{"compound": "tantalum replacing one titanium atom 4.2 Å below the silicon-terminated (021) face of C49-TiSi2", "system": "setting with a < c < b", "method": "r2SCAN+rVV10 on rescaled rev-vdW-DF2 geometries", "remark": "the same calculation in rev-vdW-DF2 missed its lab check on pure metals; the real surface would probably be partly covered by its own adatoms", "substitutional energy of Ta at the Ti site (μ_Ta and μ_Ti from the pure solids) [eV]": 0.50, "solute segregation energy (zero at the corresponding site 4.5 Å deep, negative where this site is more stable) [eV]": -0.07}
{"compound": "the reaction N2O* → NO* + N* on Mo(110) precovered with 2.7 CH2CHCH2 per nm²", "system": "1.12 nm² cell", "method": "rev-vdW-DF2", "remark": "not checked against measurements; an adsorbed state may be short-lived; it may split as it lands", "reaction energy with each species adsorbed separately [eV]": -1.79}